DFT results

Calculations on a zirconium substitutional on bismuth (Zr_{Bi}) in Bi₆TeO₁₂ [R3̄] (1 in 12) with DFT (PBEsol) yield a substitution energy of -5.33 eV. With r2SCAN+rVV10, we obtain for the (112̄0) surface of WMoCrC₃ [P3m1] (7.1 Å film) a surface energy of 3.96 J/m². Calculations on Sc₄Zn₆SiGe [Fmm2] with DFT (PBEsol) (remark: doubtful: the cell and its end members may not have kept one structure) yield an energy of mixing from Sc2Zn3Si and Sc2Zn3Ge in the Fmmm structure of 0.015 meV/atom. With DFT (PBEsol), we obtain for a neutral tellurium monovacancy (V_{Te}) (site 2 of 3) in a sheet of Sb₄SeTe₅ (20-atom cell) (remark: doubtful) an ionization potential of 4.64 eV.